Relaxed structures from a DFT study of these cases:
- a Ga dangling bond (backed by three N) with added SH near the interface of Al2O3 on Al0.25Ga0.75N(0001)
- a Ga dangling bond (backed by three N) near the interface of Al2O3 on Al0.25Ga0.75N(0001)

They can include metastable forms and reference structures, such as a clean host or a free molecule. Learned potentials proposed many of the starting structures, and made any amorphous part.

A periodic cell (Al71Ga56H4N75O79S, charge +1, net moment 1 μB), relaxed in r2SCAN:
286
Lattice="11.4785 0 0 -0.4415 11.47 0 -0.3357 -0.4538 23.5157" pbc="T T T"
N 3.487 0.891 0.021
N 5.573 3.183 0.042
N 2.525 4.005 0.129
N 10.942 4.8 0.126
N 7.836 5.5 0.071
N 0.796 10.095 0.068
N 0.349 1.687 0.203
N 8.716 2.404 0.158
N 4.707 6.294 0.211
N 6.915 8.599 0.192
N 6.53 0.168 0.323
N 1.729 7.084 0.282
N 10.033 7.85 0.335
N 3.943 9.331 0.263
N 9.109 10.927 0.34
Al 5.169 1.463 0.732
Ga 2.175 2.183 0.725
Ga 7.342 3.724 0.692
Ga 10.467 3.01 0.755
Ga 4.317 4.467 0.772
Ga 1.214 5.258 0.811
Ga 9.562 6.005 0.816
Ga 6.534 6.768 0.786
Al 3.479 7.575 0.85
Ga 2.56 10.627 0.762
Ga 10.951 11.344 0.812
Al 8.276 0.724 0.887
Ga 0.349 8.355 0.855
Ga 8.659 9.098 0.907
Al 5.659 9.841 0.867
N 5.161 1.394 2.678
N 2.141 2.169 2.702
N 10.503 2.97 2.711
N 7.387 3.727 2.694
N 4.305 4.49 2.732
N 6.512 6.798 2.741
N 3.386 7.558 2.737
N 2.541 10.669 2.724
N 8.229 0.684 2.768
N 1.228 5.303 2.764
N 9.6 6.013 2.771
N 0.384 8.305 2.797
N 8.714 9.092 2.825
N 5.65 9.893 2.754
N 10.938 11.372 2.757
Al 6.491 0.184 3.342
Al 3.43 0.932 3.334
Ga 5.628 3.195 3.321
Ga 2.537 3.975 3.343
Ga 3.856 9.363 3.344
Ga 0.355 1.699 3.353
Ga 8.724 2.477 3.357
Ga 10.939 4.746 3.381
Ga 7.82 5.502 3.36
Ga 4.741 6.283 3.352
Al 1.671 7.043 3.376
Ga 10.059 7.806 3.381
Ga 6.94 8.577 3.405
Ga 0.798 10.114 3.394
Ga 9.152 10.892 3.393
N 6.508 0.176 5.248
N 3.39 0.893 5.253
N 0.301 1.72 5.316
N 8.772 2.473 5.324
N 5.634 3.213 5.283
N 2.532 3.972 5.3
N 10.916 4.7 5.345
N 7.799 5.539 5.318
N 4.784 6.31 5.313
N 1.652 7.029 5.276
N 10.024 7.832 5.335
N 3.825 9.381 5.298
N 0.814 10.121 5.343
N 6.976 8.555 5.359
N 9.159 10.835 5.354
Ga 11.382 -0.085 5.949
Ga 8.273 0.677 5.92
Ga 5.157 1.43 5.89
Ga 2.087 2.188 5.94
Al 10.495 2.955 5.946
Ga 7.402 3.731 5.917
Ga 4.307 4.504 5.888
Ga 1.211 5.249 5.947
Ga 9.595 6.019 5.916
Al 6.518 6.799 5.909
Ga 3.417 7.574 5.909
Ga 0.336 8.321 5.93
Al 8.722 9.076 5.921
Ga 5.618 9.857 5.9
Al 2.538 10.628 5.918
N 5.137 1.447 7.845
N 4.259 4.489 7.834
N 6.521 6.799 7.802
N 8.741 9.08 7.823
N 2.554 10.601 7.822
N -0.063 -0.057 7.916
N 8.271 0.697 7.902
N 2.045 2.222 7.926
N 10.487 2.898 7.867
N 7.429 3.694 7.882
N 1.24 5.216 7.93
N 9.606 6 7.864
N 3.42 7.611 7.865
N 0.337 8.307 7.883
N 5.566 9.86 7.853
Al 8.741 2.451 8.447
Ga 5.614 3.232 8.434
Ga 4.745 6.291 8.413
Ga 6.946 8.609 8.432
Ga 6.462 0.177 8.452
Ga 3.377 0.914 8.504
Al 0.323 1.683 8.537
Al 2.563 3.962 8.478
Ga 10.899 4.716 8.504
Ga 7.829 5.521 8.47
Ga 1.668 7.043 8.499
Ga 10.052 7.777 8.495
Al 3.836 9.364 8.458
Ga 0.799 10.083 8.526
Ga 9.197 10.859 8.457
N 4.755 6.271 10.338
N 6.417 0.195 10.426
N 8.768 2.451 10.368
N 5.594 3.264 10.379
N 2.646 3.969 10.394
N 7.802 5.531 10.429
N 10.055 7.739 10.446
N 6.92 8.697 10.374
N 3.829 9.4 10.353
N 9.216 10.86 10.423
N 3.35 0.878 10.482
N 0.293 1.673 10.498
N 10.863 4.687 10.484
N 1.68 7.018 10.476
N 0.834 10.031 10.5
Ga 8.246 0.661 10.834
Ga 7.384 3.718 10.92
Ga 1.228 5.192 10.887
Ga 5.095 1.514 11.017
Al 4.373 4.557 10.992
Ga 6.484 6.862 10.963
Ga 3.477 7.587 10.971
Ga 8.74 9.069 10.978
Al 5.553 9.892 10.978
Ga 2.077 2.223 11.071
Al 10.464 2.927 11.053
Ga 0.33 8.241 11.14
Al 2.536 10.583 11.109
Ga -0.051 -0.19 11.168
Ga 9.531 6 11.186
O 1.18 4.989 12.72
O 6.573 7.369 12.725
O 5.237 9.927 12.716
O 7.351 3.331 12.752
O 4.754 4.753 12.758
O 3.856 7.477 12.777
O 9.091 8.903 12.81
O 4.745 1.999 12.853
O 10.412 2.991 12.879
O 2.533 10.766 12.902
S 8.109 -0.115 13.006
O 1.873 2.416 13.001
O 8.986 6.093 13.028
O 0.243 7.864 13.044
O -0.309 10.742 13.004
H 8.995 11.162 13.049
Al 5.696 3.37 13.639
Al 8.129 7.631 13.563
Al 0.532 3.578 13.681
Al 5.284 8.319 13.702
Al 8.79 2.947 13.768
Al 4.002 6.035 13.8
Al 0.862 6.372 13.786
Al 4.101 10.783 13.875
Al 3.326 2.152 13.99
Al 10.585 9.128 13.988
Al 1.126 11.128 14.178
O -0.347 5.355 14.596
O 8.778 1.359 14.66
O 2.424 6.157 14.658
O 5.576 0.411 14.845
Al 9.359 5.739 14.826
O 6.965 8.586 14.757
O 4.17 3.509 14.851
O 5.102 6.796 14.918
O 4.228 9.331 14.883
O 3.154 0.633 14.962
O 9.628 7.623 14.994
O 0.494 0.785 15.119
O 6.731 2.922 15.093
O 9.05 3.99 15.096
O 0.729 9.618 15.112
O 9.484 10.2 15.136
Al 10.242 0.433 15.342
O 0.874 3.359 15.412
Al 7.049 1.12 15.488
O 7.529 5.88 15.524
Al 7.995 9.568 15.862
Al 6.505 7.255 16.016
Al 7.505 4.172 16.207
Al -0.102 4.764 16.343
Al 4.532 0.761 16.385
Al 2.37 6.365 16.426
O 7.311 11.07 16.427
Al 0.585 1.961 16.594
Al 4.349 3.867 16.598
Al 4.032 9.047 16.577
O 2.522 8.114 16.735
O 10.332 1.315 16.818
O 9.755 5.722 16.823
Al 0.99 9.109 16.781
O 0.744 6.182 16.861
Al 9.651 7.5 16.937
O 7.987 8.19 16.983
O 6.16 1.366 17.075
O 3.806 2.267 17.132
O 5.933 4.431 17.23
O 5.315 7.962 17.229
O 3.267 5.119 17.29
O 10.802 8.811 17.313
O 3.968 10.676 17.317
O -0.186 3.439 17.566
O 8.499 3.731 17.68
Al 7.178 0.32 17.974
O 1.527 1.339 18.019
Al 9.623 2.422 17.987
O 1.57 9.817 18.361
Al 9.078 5.278 18.577
O 8.5 1.146 18.678
Al 3.267 2.243 18.827
O 9.722 7.14 18.874
Al 5.07 7.593 18.954
Al 10.279 9.235 18.995
Al 1.532 -0.077 19.116
Al 5.888 4.558 19.065
O 5.912 10.721 19.104
O 2.109 3.607 19.217
O 8.679 10.046 19.204
Al 4.096 10.581 19.241
O -0.627 10.945 19.193
Al 2.925 5.234 19.256
O 4.646 5.929 19.301
O 3.746 8.744 19.264
Al 0.286 3.394 19.359
O 1.684 6.575 19.358
O 3.407 0.533 19.483
O 10.574 2.087 19.502
O 4.787 3.197 19.525
O 10.642 4.867 19.498
Al 1.949 8.378 19.532
Al 9.858 0.417 19.586
O 7.524 5.142 19.579
Al -0.181 6.593 19.709
Al 7.115 9.611 19.734
O 6.501 8.019 19.809
O 0.122 8.444 19.96
O 1.587 -0.341 21.028
O 6.707 1.996 21.218
O 0.545 3.554 21.23
O 3.039 5.051 21.18
O 3.988 10.535 21.204
O 9.293 0.537 21.305
O 3.398 2.213 21.43
Al 5.22 2.856 21.424
O 5.785 4.682 21.418
O 2.049 8.592 21.352
O 8.927 3.775 21.475
Al 7.582 5.054 21.522
O 10.813 6.3 21.469
O 7.233 9.682 21.503
Al 3.182 0.384 21.561
O 8.013 6.848 21.612
O 4.82 7.562 21.598
O 10.013 9.205 21.619
Al 0.473 9.522 21.638
Al 10.583 4.476 21.731
Al 8.324 2.045 21.778
Al 2.236 3.567 21.766
Al 6.62 7.998 21.763
Al 4.464 5.818 21.862
Al 3.669 8.925 21.915
Al 9.62 7.469 22.025
Al 8.742 10.404 22.038
H 0.006 1.21 22.697
H 6.223 -0.305 22.813
H 1.357 6.65 22.777

A periodic cell (Al71Ga56H4N75O79S, charge +2), relaxed in r2SCAN:
286
Lattice="11.4785 0 0 -0.4415 11.47 0 -0.3357 -0.4538 23.5157" pbc="T T T"
N 3.494 0.887 0.02
N 5.579 3.176 0.049
N 2.53 3.999 0.122
N 10.949 4.796 0.113
N 7.843 5.494 0.07
N 0.802 10.092 0.062
N 0.358 1.683 0.197
N 8.723 2.399 0.16
N 4.713 6.29 0.2
N 6.919 8.594 0.194
N 6.538 0.165 0.328
N 1.737 7.081 0.272
N 10.041 7.844 0.327
N 3.948 9.33 0.258
N 9.114 10.923 0.34
Al 5.176 1.457 0.726
Ga 2.183 2.18 0.715
Ga 10.478 3.008 0.739
Ga 7.35 3.72 0.682
Ga 4.322 4.466 0.759
Ga 1.221 5.255 0.794
Ga 9.572 6 0.8
Ga 6.538 6.761 0.772
Al 3.487 7.572 0.836
Ga 0.357 8.351 0.84
Ga 2.565 10.624 0.751
Ga 10.96 11.339 0.799
Al 8.284 0.721 0.886
Ga 8.668 9.09 0.895
Al 5.665 9.838 0.86
N 5.178 1.39 2.686
N 2.159 2.169 2.697
N 10.522 2.97 2.703
N 7.402 3.727 2.693
N 4.318 4.49 2.726
N 6.524 6.795 2.734
N 3.402 7.557 2.73
N 2.556 10.668 2.72
N 10.956 11.37 2.75
N 8.245 0.683 2.778
N 1.245 5.303 2.753
N 9.616 6.012 2.76
N 0.4 8.304 2.787
N 8.73 9.088 2.819
N 5.664 9.895 2.759
Al 6.507 0.184 3.34
Al 3.443 0.93 3.321
Ga 0.374 1.699 3.335
Ga 8.745 2.484 3.335
Ga 5.64 3.198 3.302
Ga 2.551 3.976 3.329
Ga 7.838 5.505 3.342
Ga 4.755 6.282 3.34
Ga 3.867 9.359 3.328
Ga 10.958 4.75 3.361
Al 1.687 7.042 3.362
Ga 10.079 7.801 3.364
Ga 6.958 8.571 3.383
Ga 0.816 10.109 3.379
Ga 9.176 10.885 3.372
N 6.537 0.177 5.282
N 3.412 0.893 5.253
N 0.33 1.722 5.303
N 8.801 2.485 5.319
N 5.652 3.219 5.276
N 2.554 3.974 5.294
N 10.943 4.71 5.33
N 7.823 5.546 5.306
N 4.804 6.312 5.308
N 1.675 7.033 5.267
N 10.049 7.833 5.324
N 7.001 8.551 5.348
N 3.846 9.38 5.294
N 0.844 10.119 5.334
N 9.193 10.831 5.349
Ga -0.054 -0.082 5.928
Ga 8.337 0.69 5.859
Ga 5.162 1.451 5.857
Ga 2.109 2.195 5.932
Al 10.536 2.967 5.921
Ga 7.419 3.745 5.89
Ga 4.324 4.511 5.879
Ga 1.235 5.255 5.934
Ga 9.62 6.022 5.901
Al 6.538 6.797 5.896
Ga 3.435 7.571 5.902
Ga 0.359 8.321 5.919
Al 8.748 9.068 5.903
Ga 5.636 9.825 5.858
Al 2.563 10.626 5.913
N 10.536 2.914 7.838
N 4.287 4.488 7.831
N 6.543 6.808 7.793
N 8.764 9.072 7.81
N 2.591 10.604 7.823
N -0.016 -0.051 7.896
N 8.337 0.713 7.927
N 5.177 1.445 7.867
N 2.084 2.222 7.923
N 7.443 3.713 7.854
N 1.273 5.225 7.919
N 9.633 6.005 7.854
N 3.448 7.62 7.862
N 0.363 8.313 7.877
N 5.599 9.854 7.862
Ga 6.533 0.173 8.134
Al 8.788 2.521 8.39
Ga 5.646 3.248 8.438
Ga 4.768 6.295 8.407
Ga 6.983 8.595 8.441
Ga 9.276 10.823 8.419
Ga 3.398 0.91 8.516
Al 0.356 1.691 8.527
Al 2.588 3.968 8.475
Ga 10.937 4.732 8.494
Ga 7.856 5.535 8.457
Ga 1.694 7.05 8.495
Ga 10.084 7.774 8.494
Al 3.855 9.364 8.469
Ga 0.835 10.083 8.525
N 8.818 2.545 10.294
N 4.775 6.273 10.329
N 5.617 3.254 10.38
N 2.665 3.974 10.39
N 7.825 5.542 10.411
N 10.072 7.756 10.447
N 6.938 8.696 10.378
N 3.854 9.399 10.365
N 9.279 10.838 10.393
N 3.38 0.877 10.492
N 0.309 1.68 10.488
N 10.896 4.714 10.47
N 1.696 7.031 10.47
N 0.867 10.038 10.494
Ga 8.469 0.739 10.608
Ga 7.401 3.746 10.926
Ga 1.254 5.208 10.894
N 6.54 0.186 10.97
Al 10.505 2.967 11.047
Al 4.386 4.564 10.988
Ga 6.502 6.844 10.975
Ga 3.486 7.566 10.992
Ga 8.756 9.068 10.986
Ga 5.06 1.565 11.102
Ga 2.086 2.237 11.083
Ga 0.349 8.252 11.15
Al 5.551 9.789 11.055
Al 2.557 10.582 11.13
Ga -0.009 -0.187 11.189
Ga 9.553 6.011 11.187
S 7.407 0.433 12.571
O 7.343 3.379 12.748
O 4.751 4.755 12.741
O 1.179 5.009 12.721
O 6.564 7.335 12.732
O 3.823 7.413 12.796
O 8.999 8.979 12.821
O 5.215 9.804 12.773
H 7.51 10.678 12.816
O 4.709 2.049 12.895
O 10.398 2.995 12.86
O 2.55 10.762 12.92
O 1.86 2.44 12.992
O 8.991 6.106 13.008
O 0.208 7.871 13.041
O -0.282 10.72 12.985
Al 8.12 7.632 13.576
Al 5.683 3.41 13.653
Al 0.504 3.599 13.685
Al 5.253 8.226 13.75
Al 8.768 2.895 13.76
Al 3.953 5.968 13.836
Al 0.833 6.383 13.798
Al 4.084 10.687 13.908
Al 3.284 2.191 14.034
Al 10.549 9.165 13.975
Al 1.107 11.147 14.195
O 8.677 1.238 14.502
O -0.369 5.331 14.583
O 2.38 6.156 14.69
Al 9.33 5.708 14.817
O 6.931 8.555 14.768
O 5.5 0.36 14.861
O 4.133 3.589 14.855
O 5.084 6.729 14.929
O 4.182 9.254 14.92
O 3.072 0.68 14.998
O 9.595 7.61 14.975
O 0.417 0.796 15.057
O 6.7 2.898 15.082
O 9.035 3.944 15.083
O 0.71 9.636 15.119
O 9.432 10.189 15.102
Al 10.154 0.436 15.245
O 0.869 3.35 15.404
Al 7.005 1.08 15.455
O 7.511 5.844 15.497
Al 7.974 9.537 15.87
Al 6.491 7.213 16.032
Al 7.489 4.143 16.203
Al -0.129 4.738 16.339
Al 4.485 0.751 16.395
O 7.267 11.038 16.406
Al 2.323 6.356 16.458
Al 0.53 1.93 16.555
Al 4.33 3.887 16.612
Al 3.999 9.017 16.624
O 10.249 1.327 16.73
O 9.724 5.695 16.799
O 2.476 8.1 16.767
Al 0.962 9.123 16.786
O 0.697 6.155 16.882
Al 9.64 7.474 16.933
O 7.969 8.151 16.982
O 6.132 1.349 17.053
O 3.795 2.281 17.131
O 5.922 4.437 17.231
O 5.294 7.924 17.237
O 3.246 5.126 17.315
O 10.774 8.802 17.302
O 3.936 10.664 17.324
O -0.217 3.41 17.55
O 8.473 3.713 17.679
Al 7.151 0.303 17.952
O 1.483 1.312 17.973
Al 9.594 2.395 17.962
O 1.549 9.817 18.366
Al 9.069 5.254 18.572
O 8.478 1.117 18.661
Al 3.279 2.247 18.831
O 9.715 7.107 18.856
Al 5.061 7.578 18.968
Al 10.265 9.226 18.987
Al 1.507 -0.073 19.103
Al 5.886 4.55 19.068
O 5.89 10.712 19.096
O 2.099 3.587 19.217
O 8.663 10.027 19.202
Al 4.075 10.578 19.239
O -0.647 10.933 19.191
Al 0.272 3.362 19.339
Al 2.911 5.225 19.263
O 4.64 5.915 19.324
O 3.733 8.735 19.253
O 1.676 6.564 19.357
O 3.384 0.537 19.472
O 10.55 2.062 19.478
O 4.79 3.186 19.526
O 10.637 4.841 19.495
Al 1.933 8.37 19.522
Al 9.834 0.398 19.578
O 7.52 5.133 19.581
Al -0.188 6.574 19.694
Al 7.096 9.612 19.737
O 6.494 8.015 19.813
O 0.106 8.429 19.949
O 1.572 -0.338 21.024
O 6.703 1.979 21.226
O 0.536 3.519 21.221
O 3.028 5.041 21.18
O 3.973 10.532 21.193
O 9.285 0.528 21.301
O 2.039 8.59 21.343
O 3.402 2.207 21.431
Al 5.221 2.845 21.423
O 5.785 4.669 21.422
O 8.922 3.763 21.474
Al 7.582 5.046 21.516
O 10.809 6.287 21.457
O 7.223 9.681 21.507
Al 3.171 0.381 21.552
O 8.01 6.843 21.611
O 4.813 7.56 21.595
O 10.01 9.199 21.62
Al 0.465 9.522 21.626
Al 10.582 4.463 21.708
Al 8.322 2.035 21.774
Al 2.228 3.553 21.754
Al 4.461 5.81 21.844
Al 6.618 7.993 21.759
Al 3.66 8.922 21.906
Al 9.622 7.459 22.014
Al 8.738 10.396 22.035
H 0.017 1.206 22.69
H 6.236 -0.306 22.817
H 1.367 6.648 22.767

A periodic cell (Al71Ga56H4N75O79S, charge +2), relaxed in r2SCAN:
286
Lattice="11.4785 0 0 -0.4415 11.47 0 -0.3357 -0.4538 23.5157" pbc="T T T"
N 3.493 0.905 0.013
N 5.582 3.192 0.043
N 2.535 4.005 0.114
N 10.956 4.8 0.14
N 7.856 5.507 0.086
N 0.795 10.105 0.071
N 0.354 1.692 0.211
N 8.729 2.409 0.173
N 4.713 6.303 0.222
N 6.921 8.605 0.195
N 6.537 0.176 0.328
N 1.736 7.091 0.287
N 10.044 7.854 0.337
N 3.948 9.344 0.263
N 9.111 10.932 0.34
Al 5.176 1.468 0.734
Ga 2.178 2.189 0.729
Ga 7.359 3.733 0.706
Ga 10.479 3.013 0.774
Ga 4.321 4.477 0.776
Ga 1.23 5.263 0.814
Ga 9.579 6.013 0.83
Ga 6.545 6.776 0.794
Ga 2.562 10.638 0.762
Ga 10.952 11.35 0.819
Al 8.283 0.729 0.897
Al 3.486 7.587 0.856
Ga 0.357 8.364 0.861
Ga 8.667 9.102 0.91
Al 5.665 9.849 0.871
N 5.168 1.404 2.681
N 2.148 2.178 2.707
N 10.512 2.978 2.726
N 7.395 3.735 2.703
N 4.313 4.497 2.734
N 3.394 7.57 2.743
N 2.547 10.681 2.726
N 8.237 0.693 2.778
N 1.24 5.312 2.768
N 9.612 6.024 2.784
N 6.521 6.808 2.751
N 0.391 8.317 2.805
N 8.721 9.101 2.83
N 5.657 9.903 2.761
N 10.942 11.381 2.765
Al 6.498 0.194 3.348
Al 3.438 0.942 3.339
Ga 5.635 3.203 3.327
Ga 2.546 3.983 3.347
Ga 3.862 9.375 3.349
Ga 0.362 1.707 3.363
Ga 8.732 2.484 3.366
Ga 10.951 4.755 3.389
Ga 7.83 5.511 3.366
Ga 4.748 6.293 3.353
Al 1.679 7.055 3.38
Ga 10.067 7.819 3.39
Ga 6.948 8.589 3.413
Ga 0.805 10.126 3.4
Ga 9.158 10.901 3.403
N 6.516 0.188 5.257
N 3.4 0.904 5.261
N 0.308 1.73 5.33
N 8.78 2.483 5.335
N 5.644 3.222 5.292
N 2.541 3.982 5.305
N 7.808 5.548 5.327
N 4.789 6.322 5.316
N 1.66 7.046 5.283
N 10.03 7.85 5.349
N 3.831 9.395 5.307
N 10.925 4.712 5.357
N 6.985 8.569 5.374
N 0.82 10.136 5.354
N 9.165 10.848 5.368
Ga 8.279 0.691 5.929
Ga 5.166 1.44 5.899
Ga 2.095 2.199 5.944
Ga 7.412 3.739 5.924
Ga 4.316 4.514 5.887
Ga 1.224 5.264 5.944
Ga 9.604 6.035 5.914
Al 6.523 6.809 5.905
Ga 3.426 7.588 5.913
Ga 0.345 8.337 5.935
Al 8.73 9.094 5.937
Ga 5.622 9.874 5.905
Al 2.545 10.641 5.926
Ga 11.386 -0.074 5.961
Al 10.501 2.965 5.956
N 4.269 4.499 7.835
N 6.525 6.806 7.801
N 2.558 10.614 7.837
N -0.065 -0.045 7.936
N 8.277 0.715 7.917
N 5.15 1.455 7.86
N 2.054 2.233 7.932
N 10.493 2.91 7.886
N 7.44 3.704 7.897
N 1.256 5.237 7.927
N 9.617 6.024 7.866
N 3.431 7.628 7.876
N 0.345 8.327 7.897
N 8.746 9.106 7.856
N 5.569 9.879 7.866
Ga 5.62 3.243 8.438
Ga 4.75 6.297 8.412
Ga 6.937 8.614 8.41
Ga 6.477 0.193 8.472
Ga 3.387 0.929 8.51
Al 0.334 1.694 8.545
Al 8.747 2.459 8.473
Al 2.572 3.976 8.471
Ga 10.916 4.738 8.483
Ga 7.842 5.534 8.456
Ga 1.679 7.062 8.498
Ga 10.065 7.794 8.495
Al 3.84 9.381 8.469
Ga 0.804 10.105 8.537
Ga 9.195 10.899 8.486
N 4.762 6.274 10.342
N 8.774 2.457 10.414
N 5.6 3.272 10.387
N 2.652 3.987 10.383
N 7.823 5.549 10.416
N 6.908 8.69 10.361
N 3.835 9.417 10.382
N 6.432 0.196 10.459
N 3.362 0.893 10.493
N 0.304 1.68 10.509
N 10.886 4.724 10.454
N 1.687 7.05 10.482
N 10.059 7.773 10.479
N 0.837 10.061 10.52
N 9.195 10.894 10.491
Ga 8.23 0.675 10.945
Ga 7.386 3.745 10.905
Ga 1.245 5.219 10.873
Ga 6.494 6.853 10.949
Ga 8.716 9.08 10.866
Ga 5.106 1.522 11.033
Al 10.497 2.966 11.02
Al 4.371 4.56 10.998
Ga 3.488 7.592 10.972
Al 5.567 9.894 10.967
Ga 2.09 2.245 11.064
Al 2.54 10.611 11.118
Ga -0.055 -0.175 11.211
Ga 9.552 6.004 11.166
Ga 0.348 8.276 11.151
O 1.238 5.048 12.71
O 6.61 7.322 12.723
O 5.371 9.912 12.735
O 10.485 3.157 12.817
O 7.365 3.462 12.756
O 4.726 4.734 12.772
O 3.886 7.474 12.78
O 8.951 9.016 12.825
O 4.773 2.001 12.865
O 2.575 10.786 12.939
O 1.92 2.465 12.979
O 9.053 6.127 13.021
O -0.272 10.689 13.029
O 0.238 7.895 13.072
H 8.507 9.854 13.115
S 7.885 0.256 13.291
Al 8.862 3.034 13.647
Al 5.721 3.363 13.634
Al 8.125 7.56 13.62
Al 0.592 3.624 13.652
Al 5.337 8.247 13.704
Al 3.997 6.024 13.807
Al 0.886 6.398 13.791
Al 4.136 10.639 13.825
O 9.117 1.24 13.979
Al 3.343 2.152 14.005
Al 10.705 9.144 14.093
Al 1.149 11.181 14.21
O -0.313 5.382 14.601
O 2.435 6.174 14.683
Al 9.404 5.723 14.843
O 6.977 8.565 14.753
O 5.259 0.364 14.897
O 4.255 3.462 14.896
O 5.138 6.747 14.908
O 4.253 9.237 14.866
O 0.45 0.832 15.006
O 9.64 7.643 14.974
O 2.926 0.777 15.076
O 6.845 2.766 15.054
O 9.079 3.955 15.065
O 9.456 10.19 15.101
Al 10.259 0.426 15.153
O 0.743 9.661 15.165
O 0.903 3.382 15.381
Al 6.738 1.012 15.466
O 7.551 5.856 15.479
Al 7.974 9.584 15.868
Al 6.512 7.221 16.029
Al 7.537 4.116 16.176
Al -0.071 4.742 16.336
O 7.241 11.126 16.319
Al 4.261 0.75 16.45
Al 0.543 1.94 16.497
Al 2.358 6.36 16.454
O 10.166 1.417 16.557
Al 4.328 3.846 16.639
Al 4.018 9.008 16.57
O 2.499 8.108 16.739
O 9.757 5.717 16.787
Al 0.992 9.13 16.838
O 0.741 6.156 16.904
Al 9.653 7.495 16.951
O 7.982 8.187 16.966
O 5.982 1.3 17.077
O 5.953 4.392 17.197
O 5.31 7.936 17.225
O 3.717 2.306 17.251
O 3.272 5.126 17.309
O 10.789 8.818 17.318
O 3.859 10.622 17.308
O -0.185 3.397 17.527
O 8.502 3.726 17.662
Al 7.111 0.335 17.938
O 1.361 1.17 17.859
Al 9.612 2.389 17.907
O 1.556 9.792 18.419
O 8.483 1.11 18.6
Al 9.095 5.255 18.565
O 9.716 7.118 18.853
Al 3.431 2.297 19.013
Al 5.938 4.57 19.042
Al 5.066 7.579 18.963
Al 10.251 9.208 19.023
Al 1.482 -0.074 19.09
O 5.867 10.703 19.054
O 2.131 3.564 19.241
O 8.64 10.028 19.166
Al 4.04 10.554 19.223
O -0.665 10.905 19.249
Al 0.281 3.356 19.327
Al 2.925 5.23 19.263
O 4.669 5.905 19.292
O 3.731 8.71 19.27
O 3.371 0.537 19.445
O 10.55 2.054 19.433
O 10.666 4.848 19.45
O 1.688 6.556 19.376
Al 9.819 0.398 19.568
O 4.903 3.204 19.568
O 7.552 5.142 19.577
Al 1.935 8.356 19.564
Al -0.182 6.565 19.702
Al 7.08 9.624 19.73
O 6.497 8.02 19.808
O 0.104 8.405 19.969
O 1.574 -0.327 21.028
O 6.728 1.978 21.243
O 0.534 3.523 21.214
O 3.058 5.042 21.176
O 3.964 10.534 21.177
O 9.28 0.535 21.29
O 3.417 2.216 21.361
O 2.035 8.597 21.368
Al 5.275 2.874 21.488
O 8.938 3.772 21.48
O 5.812 4.7 21.458
Al 7.602 5.064 21.54
O 10.793 6.269 21.456
O 7.214 9.698 21.497
Al 3.169 0.379 21.559
O 8.014 6.858 21.613
O 4.816 7.564 21.598
O 9.999 9.203 21.609
Al 0.461 9.539 21.641
Al 2.232 3.563 21.747
Al 8.341 2.045 21.797
Al 10.593 4.457 21.754
Al 6.62 8.005 21.765
Al 4.474 5.82 21.876
Al 3.663 8.928 21.916
Al 9.626 7.462 22.026
Al 8.731 10.405 22.038
H 0.01 1.215 22.704
H 6.238 -0.294 22.818
H 1.366 6.662 22.781
